Simulation summary

1. Sn2GeSiO8 [P2/m], neutral Sn-on-Si antisite, 48-atom cell: revTPSS calculated widest gap in the density of states around EF 1.752 eV, calculated gap between the highest occupied and lowest unoccupied levels 1.752 eV
2. monoclinic Fe3Mn2 [#12]: SevenNet-0 (machine-learned potential) heat of formation 0.02 eV atom⁻¹
3. rhombohedral ordered Al0.75In0.25As0.25Sb0.75 [#160], (11-20) surface plane, 13.0 Å film: PBEsol E_surf 0.89 J/m²
4. rhombohedral SnAlLi5Ag [#160], In_Ag, 1 in 4: PBE (remark: doubtful: it includes the strain energy of another functional's geometry) substitution energy E_sub -0.03 eV
5. monoclinic Al2V3MnB4 [#8]: r2SCAN calculated energy gap 0.00 eV
6. orthorhombic ordered Ge0.5Sn0.5O2 [#65], (010) surface plane, 13.3 Å film: rigid-ion Morse (force field) E_surf 1.89 J/m²
7. monoclinic SbNbTe4 [#10], Re_Nb, 1 in 4: PBEsol a-axis lattice constant 6.222 Å, lattice constant b 3.739 Å, unit cell dimension c 7.459 Å, average bond length at the dopant site (6 nearest neighbors) 2.706 Å, relative change in volume per atom -1.490 %
8. Al6P4SbAs [Cm]: PBEsol heat of formation -0.45 eV atom⁻¹
9. AlBr3 [C2/m], sheet, 1 layer: PBE+D3(BJ) ionization potential (IP) 7.01 eV
10. trigonal ordered W0.5Mo0.5N [#156], Cl_N (site 3 of 4), 1 in 16: PET-MAD-S 1.6 (machine-learned potential) substitution energy E_sub 3.35 eV
11. AlInGaSb3 [P1]: WC (remark: doubtful: it includes the strain energy of another functional's geometry) heat of formation -0.09 eV atom⁻¹
12. tetragonal ordered Si0.25Ge0.75 [#115]: PBEsol volume 22.2 Å³/atom
13. L11 NiCu [R-3m], neutral H interstitial, 32-atom cell: r2SCAN maximum host-atom displacement 0.046 Å
14. hexagonal W3NbS8 [#187], P_S (site 3 of 4), 1 in 24: GFN1-xTB (tight binding) average DOS within approximately ±0.4 eV of the Fermi level 0.356 states/eV per atom
15. SnGe2SeTe2 [Cm], (010) surface, 6.3 Å film: LDA ionization potential (IP) 4.81 eV
16. Sn2S3Se [Pm], sheet, 3 layers: LDA (remark: doubtful) E_vac − E_CBM 5.65 eV
17. In2AlGaP4 [Cm], (010) surface, 6.1 Å film: PBE0@PBE calculated minimum direct band gap 2.048 eV
18. Ge2Si [P-1], Sb substituting for Ge (site 3 of 4), 1 in 16: GFN1-xTB (tight binding) calculated gap between the highest occupied and lowest unoccupied levels 0.000 eV
19. orthorhombic NiCu2Rh [#25]: PBE a-axis lattice constant 2.620 Å, lattice constant b 4.232 Å, unit cell dimension c 4.453 Å, density ρ 9.710 g/cm3, average nearest-neighbor distance 2.560 Å, mean bond length at the Cu site for 12-fold coordination 2.596 Å
20. rhombohedral AsSbSe2Te [#160], 2D slab, 2 layers: LDA (remark: doubtful) ionization potential (IP) 5.29 eV
21. monoclinic ordered BiSbSe1.5Te1.5 [#12], (010) surface plane, 8.4 Å film: MACE-MPA-0 (machine-learned potential) E_surf 0.26 J/m²
22. trigonal NbBaSbO6 [#149]: PBE speed of sound (shear waves, polycrystal) 2.596 km/s, θD from elastic constants 341.8 K
23. trigonal Ga3N2As [#156], S_N (site 1 of 2), 1 in 8: WC average DOS within approximately ±0.4 eV of the Fermi level 0.139 states/eV per atom
24. rhombohedral ordered SnSe0.5Te0.5 [#166]: r2SCAN volume 29.7 Å³/atom
25. baddeleyite (zirconium oxide), (010) surface plane, 5.2 Å film: PBE E_surf 2.13 J/m²; vs lab value: ZrO2 (monoclinic, P21/c): mean surface energy 1.9 J/m² (surface enthalpy, derived from calorimetric data)
26. C49 hafnium digermanide, (001) surface plane, 9.4 Å film: vdW-DF (remark: doubtful) average DOS within approximately ±0.2 eV of the Fermi level 0.348 states/eV per atom
27. tetragonal strontium magnesium tungstate, (100) surface plane, 5.6 Å film: LDA ionization potential (IP) 4.82 eV
28. monoclinic ordered In0.125Ga0.375Al0.5P0.75As0.25 [#8]: PBE heat of formation -0.46 eV atom⁻¹
29. Y2CoAgSb2 [R3m], (11-20) surface, 4.6 Å film: WC E_vac − E_CBM 3.03 eV
30. orthorhombic GaLiNa2As2 [#64], (110) surface plane, 9.2 Å film: PBE+D3 ionization potential (IP) 3.87 eV
31. trigonal FeNbB [#157], Vac_Fe (q = 0), 27-atom cell: PBEsol average DOS within approximately ±0.4 eV of the Fermi level 0.581 states/eV per atom, spin polarization near the Fermi level -0.39 %, highest spin magnetic moment among all atomic sites 0.883 μB
32. cotunnite-type calcium hydride, (010) surface plane, 7.1 Å film: PBEsol+D3(BJ) ionization potential (IP) 4.35 eV